First-principles data

compound, space group, system, method, defect formation energy [eV]
monoclinic AgCaLaSe3, "P2_1/m, No. 11", "neutral Se vacancy defect (VSe) (next to 1 Ag), 24-atom cell, chemical potentials of the pure elements", MACE-MPA-0 (machine-learned potential), 3.3